r2SCAN meta-GGA run on NaAgXeO₂ in I4₁/amd finished: volume = 25.4 Å³ per atom
r2SCAN meta-GGA run on Cs₃Na₂Tl₄Sn₂ in Immm finished: formation energy = -0.27 eV per atom